DFT results

* Ge2Sn3O10 (space group Cmmm): MACE-MPA-0 (machine-learned potential) bulk modulus 186 GPa
* wurtzite HgTe (space group P6$_{3}$mc): Stillinger-Weber (force field) bulk modulus 42 GPa [experiment: HgTe (zincblende, F-43m): bulk modulus = 47.5 GPa (low-temperature limit)]
* PbSiO$_{4}$ (space group Cmmm): DFT-LDA bulk modulus 219 GPa
* t-ZrO$_{2}$: DFT (PBEsol) bulk modulus 191 GPa [experiment: ZrO2 (phase not stated): bulk modulus = 212 GPa]
* Y3AlO6 (space group Cm): MACE-MPA-0 (machine-learned potential) bulk modulus 76 GPa
* Ba3HfZr2O9 (space group P4/mmm): SevenNet-l3i5 (machine-learned potential) bulk modulus 152 GPa
* Ga6P5As (space group R3): SevenNet-0 (machine-learned potential) bulk modulus 72 GPa
* CdHgTe$_{2}$ (space group Cm): MACE-MPA-0+D3(BJ) (machine-learned potential) bulk modulus 39 GPa
* delta-YH2 (space group Fm-3m): DFT (PBEsol) bulk modulus 87 GPa [experiment: bulk modulus = 86.4 GPa]
* HgP$_{4}$ (space group P2$_{1}$/c): DFT-LDA bulk modulus 55 GPa
* BaCaHf$_{2}$O$_{6}$ (space group P4mm), P4mm order with 67% unlike pairs: MACE-MPA-0 (machine-learned potential) (remark: doubtful: the cell is unstable against strain in DFT) bulk modulus 142 GPa
* AlB2N2P (space group Cm): PBE+D3(BJ) bulk modulus 81 GPa
* Sn$_{3}$STe$_{2}$ (space group P-3m1): DFT (PBE) bulk modulus 44 GPa
* ScTi$_{3}$N$_{4}$ (space group Pm-3m), on the lattice of ScIn3N4: PET-OMAD-S (machine-learned potential) bulk modulus 96 GPa
* cubic perovskite RbCoF$_{3}$: DFT (PBEsol) bulk modulus 83 GPa [experiment: bulk modulus = 80.13 GPa (cubic perovskite, 295 K, adiabatic, from single-crystal elastic constants, ultrasonic pulse)]
* NaSbSeTe (space group R3m): PET-MAD-S 1.6 (machine-learned potential) bulk modulus 32 GPa
* GeSn$_{2}$N$_{4}$ (space group Pm): MACE-MPA-0 (machine-learned potential) bulk modulus 130 GPa
* 2H-SiC: DFT-LDA bulk modulus 229 GPa [experiment: SiC (phase not stated): bulk modulus = 221 GPa]
* ZrTiGe2 (space group Pmn21): PET-OMat-S (machine-learned potential) bulk modulus 123 GPa
* Li$_{3}$SbO$_{4}$ (space group Pmn2$_{1}$): MACE-MPA-0 (machine-learned potential) bulk modulus 61 GPa
* α-Cr: LAK bulk modulus 262 GPa [experiment: bulk modulus = 162 GPa (bcc, polycrystal)]
* Hg$_{2}$SeTe (space group R3m): PET-OMat-S+D3(BJ) (machine-learned potential) bulk modulus 44 GPa
* Cs5RbCl6 (space group P2/m): DFT (PBE) bulk modulus 15 GPa
* Ge$_{5}$SiN$_{8}$ (space group F-43m): PET-OMat-S (machine-learned potential) bulk modulus 221 GPa